Calculated properties

| formula | space group | case | functional | remark | vertical emission energy for radiative electron capture at charge state +1 [eV] | vertical electron photoionization energy of the defect in charge state 0 [eV] |
|---|---|---|---|---|---|---|
| monoclinic hafnium(IV) oxide | P2_1/c | S_O, on the O site with 3 Hf neighbours at a mean 2.08 Å, net spin 1 μB at charge +1 and 0 μB at charge 0 | HISS | it has rearranged away from the named sites; one charge is never the lowest (negative U); such values missed their lab check | 2.98 | 5.70 |